Computed values

Task: estimate the DFT-PBEsol result for RuCuO3 (R-3) (remark: without LO-TO splitting).
Answer: highest zone-center phonon frequency 581 cm-1

Task: estimate the DFT-PBEsol result for Lu2Cu2SrPbTe6 (Amm2) (remark: without LO-TO splitting).
Answer: highest zone-center phonon frequency 157 cm-1

Task: estimate the r²SCAN+D3(BJ) result for CSe2 (P4_2/mnm) (at 1 gigapascals) (remark: without LO-TO splitting).
Answer: highest zone-center phonon frequency 1302 cm-1

Q: What does DFT-PBEsol give for Ga4Al4P5As3 (Pmm2) (remark: without LO-TO splitting)?
A: The highest zone-center phonon frequency is 443 cm-1.

Task: estimate the GFN1-xTB (tight binding) result for Pb3ZnTe4 (P-43m) (remark: without LO-TO splitting).
Answer: highest zone-center phonon frequency 152 cm-1

Q: What does MACE-MPA-0 (machine-learned potential) give for MgYRh2Si2 (P-3m1) (remark: without LO-TO splitting)?
A: The highest zone-center phonon frequency is 344 cm-1.

Task: estimate the PET-OMat-S (machine-learned potential) result for MnNi2 (C2/m) (remark: without LO-TO splitting).
Answer: highest zone-center phonon frequency 304 cm-1

Q: What does PET-OMat-S (machine-learned potential) give for Ru8Sn (I4/mmm) (remark: without LO-TO splitting)?
A: The highest zone-center phonon frequency is 236 cm-1.

Task: estimate the DFT-PBEsol result for MgPd5Ga2 (I4/mmm) (remark: without LO-TO splitting).
Answer: highest zone-center phonon frequency 258 cm-1

Task: estimate the MACE-MPA-0 (machine-learned potential) result for MnNi6Cu (P4/mmm) (remark: without LO-TO splitting).
Answer: highest zone-center phonon frequency 259 cm-1

Task: estimate the PET-OMat-S (machine-learned potential) result for Sr2AgSb (Fm-3m) (remark: without LO-TO splitting).
Answer: highest zone-center phonon frequency 110 cm-1

Task: estimate the PET-OMat-S (machine-learned potential) result for Ta3C (Cmcm) (remark: without LO-TO splitting).
Answer: highest zone-center phonon frequency 473 cm-1

Q: What does PET-OMAD-S (machine-learned potential) give for In2Ga2STe5 (Cm) (remark: without LO-TO splitting)?
A: The highest zone-center phonon frequency is 275 cm-1.

Q: What does PET-OMat-S (machine-learned potential) give for FeRh3Ni3 (I4mm) (remark: without LO-TO splitting)?
A: The highest zone-center phonon frequency is 256 cm-1.

Q: What does MACE-MPA-0+D3(BJ) (machine-learned potential) give for C4H10Br2CuN10 (P-1) (at 2 gigapascals) (remark: without LO-TO splitting)?
A: The highest zone-center phonon frequency is 3486 cm-1.

Q: What does PET-OMat-S (machine-learned potential) give for Nb8Mn (I4/mmm) (remark: without LO-TO splitting)?
A: The highest zone-center phonon frequency is 213 cm-1.

Task: estimate the DFT (LDA) result for a two-dimensional crystal of InTe (remark: without LO-TO splitting).
Answer: highest zone-center phonon frequency 211 cm-1

Task: estimate the DFT-PBEsol result for VIr7 (P-6m2) (remark: without LO-TO splitting).
Answer: highest zone-center phonon frequency 232 cm-1

Task: estimate the DFT-PBEsol result for Mo6SnGe (P4/mmm) (remark: without LO-TO splitting).
Answer: highest zone-center phonon frequency 245 cm-1

Task: estimate the DFT-PBEsol result for MnAlSi (Pnma) (remark: without LO-TO splitting).
Answer: highest zone-center phonon frequency 510 cm-1

Task: estimate the DFT-HSE06 result for Mg2ZrCu4Ge (P4/mmm) (remark: without LO-TO splitting).
Answer: highest zone-center phonon frequency 303 cm-1

Task: estimate the PET-MAD-S 1.6 (machine-learned potential) result for LaPdGa2 (Cmcm) (remark: without LO-TO splitting).
Answer: highest zone-center phonon frequency 195 cm-1

Q: What does MACE-MPA-0 (machine-learned potential) give for AuCuSe (Cmcm) (remark: without LO-TO splitting)?
A: The highest zone-center phonon frequency is 219 cm-1.

Task: estimate the SevenNet-l3i5 (machine-learned potential) result for Ca2Ni3Ga (R-3m) (remark: without LO-TO splitting).
Answer: highest zone-center phonon frequency 240 cm-1